* InSb5Se4Te5 (space group Cm, monoclinic), two-dimensional crystal, 2 layers thick: rVV10 (remark: doubtful) ionisation energy 5.02 eV
* Ca2ZrPt3Ge4 (space group P-4m2), neutral Pt vacancy (8-fold site), 30-atom cell, from the pure elements: OFR2 (remark: doubtful: it includes the strain energy of another functional's geometry) E_f 2.64 eV
* Al2CuCo (space group Fm-3m, cubic): r2SCAN cell length a 5.778 Å, density 6.077 g/cc, ⟨dNN⟩ 2.502 Å, minimum distance between any two atoms 2.502 Å
* AlAg3La (space group I4mm, tetragonal): optB88-vdW DOS within ~0.4 eV of EF 0.727 states/eV per atom
* MgZnSe2 (space group Pmc21), (010) surface, 7.1 Å film: PBEsol+D3 conduction band minimum below the vacuum level 3.63 eV
* AlCuGe(110) surface (space group F-43m, cubic), 10.1 Å thick film: r2SCAN+D3(BJ)-ATM+SOC DOS within ~0.2 eV of EF 0.321 states/eV per atom
* SnGa2MgO6 (space group P-3m1, trigonal), neutral magnesium on the gallium site (Mg_Ga), relative to the pure elements, supercell of 40 atoms: PBEsol E_f 0.15 eV
* NaLi2LaBi2 (space group C2/m), neutral Bi vacancy, 24-atom cell, from the pure elements: SevenNet-l3i5 (machine-learned potential) E_f 2.34 eV
* Zr2MgAs2 (space group P4/mbm, tetragonal), titanium dopant on a zirconium site (Ti_Zr), 1-in-12 replacement: r2SCAN cell length a 7.323 Å, length of lattice vector c 3.592 Å, average of the 13 shortest interatomic distances from the doping site 3.071 Å, ΔV/V (per-atom volumes) -0.951 %
* TlRuOCl4, sulfur dopant on a chlorine site (S_Cl) in a sheet, 1-in-16 replacement: HSE06 (remark: doubtful: it includes the strain energy of another functional's geometry) substitution energy 1.08 eV
* Sn3In2Ba3 (space group Cmcm, orthorhombic), cadmium dopant on a tin site (Cd_Sn) (9-fold site), doped with 16.7% cadmium: PBEsol DOS within ~0.4 eV of EF 0.474 states/eV per atom
* LiScAuAl (space group F-43m): PBEsol εs 24.6
* Sn6Fe4Mg (space group I-42m, tetragonal): SevenNet-0 (machine-learned potential) V/N 18.9 Å^3/atom
* ordered Hf0.5Ti0.5F3 (space group Fm-3m, cubic): PBEsol cell length a 8.135 Å
* Pd5Se2(001) surface (space group C2/c, monoclinic), 8.2 Å thick film: HSE06 DOS within ~0.2 eV of EF 0.386 states/eV per atom
* HfZr5C4 (space group C2/m), (100) surface, 13.9 Å film: PBEsol surface energy 1.57 J/m2
* NiK2O2, (110)-oriented film, ≈11 Å thick, Ni → Mn substitution at the outermost Ni sites: HSE06 net spin moment 0.70 μB/atom
* BiCa4Te2Br(100) surface (space group I4/mmm, tetragonal), 6.3 Å thick film: HISS+SOC conduction band minimum below the vacuum level 2.32 eV
* V2Nb2N5 (space group Cm, monoclinic): PBEsol DOS within ~0.4 eV of EF 0.443 states/eV per atom, formation energy referenced to the I4/m phases of Nb4N5 and V4N5 33.34 meV per atom
* Al4Pt2MoTi (space group Pmm2, orthorhombic): vdW-DF3-opt1 DOS within ~0.4 eV of EF 0.720 states/eV per atom
* SrGeOSe2(100) surface (space group P2_12_12_1, orthorhombic), 9.3 Å thick film: PBEsol conduction band minimum below the vacuum level 3.65 eV
* NiFeZrSi2 (space group I-4m2, tetragonal): LDA (remark: doubtful: it includes the strain energy of another functional's geometry) heat of formation -0.85 eV/atom
* Cu2Pt9Ta (space group P4/mmm, tetragonal), niobium dopant on a tantalum site (Nb_Ta), 1-in-4 replacement: PBEsol DOS within ~0.4 eV of EF 0.869 states/eV per atom
* MgPt2Zn2Ga2 (space group R-3m), neutral Mg-on-Ga antisite, 28-atom cell: HSE06 DOS within ~0.4 eV of EF 0.220 states/eV per atom
* NiNbTi(010) surface (space group Ima2, orthorhombic), 6.1 Å thick film: PBEsol surface energy 2.52 J/m2
* HfY4N5(110) surface (space group I4/m, tetragonal), 16.0 Å thick film: HSE12s (remark: doubtful: it includes the strain energy of another functional's geometry) surface energy 1.86 J/m2
* ScPd (space group Pm-3m), Cd substituting for Pd, 1 in 16: rMS-RPBEl (remark: doubtful: it includes the strain energy of another functional's geometry) substitution energy 1.35 eV
* Au6MgBa2Si (space group R-3m, rhombohedral), palladium dopant on a gold site (Pd_Au), 1-in-18 replacement: r2SCAN cell length a 6.780 Å, length of lattice vector c 18.30 Å, average of the 6 shortest interatomic distances from the doping site 2.711 Å, ΔV/V (per-atom volumes) -0.485 %
* Na2HOBr(010) surface (space group P2_1/m, monoclinic), 5.6 Å thick film: r2SCAN+D4 surface energy 0.45 J/m2
* ordered Hf0.5Zr0.5Se3 (space group P-1, triclinic): r2SCAN+rVV10 electron effective mass m* 0.42 m0
* Zn5MgSe4Te2(10-10) surface (space group P31m, trigonal), 6.2 Å thick film: TM ionisation energy 5.98 eV
* Li2HgSiSe4 (space group I-42m), (100) surface, 8.6 Å film: HSE06 ⟨dNN⟩ 2.358 Å, slab thickness d between the centres of the outermost atoms 8.326 Å, minimum distance between any two atoms 2.245 Å